At the a collision-limit estimate on CCSD(T)//PBE0-D3(BJ) level, the gas-phase reaction Bi(OEt)3 → Bi(OEt)2 + OEt (remark: not checked against measurements) shows an upper bound on log10(k∞/s⁻¹) at 200 °C of -11.2, an upper bound on log10(k∞/s⁻¹) at 300 °C of -5.8 and an upper bound on log10(k∞/s⁻¹) at 400 °C of -2.0.
At the a collision-limit estimate on PBE0-D3(BJ) level, the gas-phase reaction GaCl2Br → GaCl2 + Br (remark: not checked against measurements) shows an upper bound on log10(k∞/s⁻¹) at 200 °C of -20.8, an upper bound on log10(k∞/s⁻¹) at 300 °C of -14.3 and an upper bound on log10(k∞/s⁻¹) at 400 °C of -9.7.
According to a collision-limit estimate on ωB97M-V//PBE0-D3(BJ), the gas-phase reaction P(iBu)3 → P(iBu)2 + iBu (remark: not checked against measurements) has an upper bound on log10(k∞/s⁻¹) at 200 °C of -12.1, an upper bound on log10(k∞/s⁻¹) at 300 °C of -6.2 and an upper bound on log10(k∞/s⁻¹) at 400 °C of -2.1.
According to a collision-limit estimate on PBE0-D3(BJ), the gas-phase reaction GeMe(NH2)3 → Ge(NH2)3 + Me (remark: not checked against measurements) has an upper bound on log10(k∞/s⁻¹) at 200 °C of -16.3, an upper bound on log10(k∞/s⁻¹) at 300 °C of -10.3 and an upper bound on log10(k∞/s⁻¹) at 400 °C of -6.1.